First-principles data

With r2SCAN+rVV10, we obtain for Bi3InS6 in R3m a hole effective mass in the ab plane of 1.1 m_e and a hole effective mass along [001] of 0.96 m_e.

Calculations on La4AgGeO in Cmcm with r²SCAN yield a reflectance at 450 nm of 44 %, a reflectance at 550 nm of 44 %, a reflectance at 633 nm of 51 % and a reflectance at 650 nm of 53 %.

Calculations on Ag3Bi2SnSe6 in C2/m with r²SCAN yield an unscreened Drude ħω_p of 2.60 eV, a smallest principal value of unscreened ħω_p of 2.33 eV, an energy of the lowest plasmon mode of 15.48 eV, an onset of interband transitions of 0.53 eV, a solar absorptivity of the opaque material of 53 % and a luminous transmittance of a 10 nm thick film of 15 %.

With r2SCAN shifted to the HSE06 gap, we obtain for CaAgZn2F8 in I-4m2 an ordinary refractive index at 589 nm of 1.83 and a refractive index at 589 nm for light polarized along c of 1.58.